{"formula": "N at the coincidence interface of Ir(111) with bcc Ta(110)", "case": "most stable site, one solute atom per 0.77 nm², matched at 6:5 surface cells, rotated by 19.5°, Ta strained by 0.8% and -1.3%", "xc": "DFT-r2SCAN", "remark": "an idealized interface, with no sites tried inside the Ta", "smallest N-Ta spacing around the N solute [Å]": 2.02, "N solute charge from Bader analysis [e]": -1.72, "atomic volume of the N solute (Voronoi) [Å3]": 10.7}